r2SCAN+rVV10 gives the etch step (*O)3Si(OH) + HCl(g) → (*O)3SiCl + H2O(g) (HCl replacing OH) on amorphous SiO$_{2}$ with 1.4 × 10¹⁴ free OH groups/cm² (initial d(Si-O) = 1.62, 1.63, 1.65, 1.66 Å at the reacting Si, 1.62 Å bond broken, cell area 1.45 nm²) (remark: this method missed its lab check on barriers; one patch of a glass that a learned potential made; one site of one small amorphous model; the surface is metastable, as it has a lower form) a reaction barrier measured from the adsorbed initial state of 1.07 eV, a ΔE‡ measured from the separated reactants of 0.69 eV and a transition-state energy relative to the adsorbed products of 0.77 eV.